First-principles data

At the r2SCAN+rVV10 level, the (1 1 2) YZrRu2 surface (P4/mmm, tetragonal) shows a work function φ of 3.54 eV.